Crystal & Case & Theory & Remark & Ta 4f7/2 core-level binding energy relative to E$_F$ (calibrated against one experimental peak) [eV] & ΔBE(Ta 4f7/2) vs. the substrate peak [eV] \\
\hline
adsorbate-free Ta (110) facet & surface Ta atom (bonded to 10 Ta, and to 2 C of the adsorbate; 0.1 Å above the adsorbate-free surface's top heavy atom) beside intact adsorbed HfCp(NMe2)3, at a coverage of 0.81/nm² & RPBE ΔSCF on r²SCAN+rVV10 geometries & its lab check passed, but had no case like this; partly dissociated, with a bond stretched by over 18% & 22.19 & 0.62 \\